First-principles data

Formula	Symmetry	Method	Result
Pr2Zn17	R-3m	r²SCAN	free-carrier plasma energy without interband screening 4.24 eV; minimum unscreened plasma energy over polarizations 4.17 eV; lowest plasmon energy ħω_pl 12.47 eV; solar absorptivity of the opaque material 36 %; T_vis of a 10 nm film 13 %; spectral width of the hyperbolic regime 0.00 eV
MgTi₃N	Pm3̄m	r²SCAN	free-carrier plasma energy without interband screening 3.25 eV; lowest plasmon energy ħω_pl 14.56 eV; solar absorptivity of the opaque material 46 %; T_vis of a 10 nm film 23 %; average interband ε₂ between 800 and 2500 nm 28
La3IrAl3Sn2	P-62m	r²SCAN	free-carrier plasma energy without interband screening 2.56 eV; minimum unscreened plasma energy over polarizations 2.40 eV; lowest plasmon energy ħω_pl 13.42 eV; solar absorptivity of the opaque material 50 %; T_vis of a 10 nm film 21 %; spectral width of the hyperbolic regime 0.00 eV
Y₂ScPt₃Si₄	P4̄m2	r²SCAN	free-carrier plasma energy without interband screening 3.78 eV; minimum unscreened plasma energy over polarizations 1.99 eV; lowest plasmon energy ħω_pl 17.40 eV; solar absorptivity of the opaque material 47 %; T_vis of a 10 nm film 31 %; spectral width of the hyperbolic regime 0.00 eV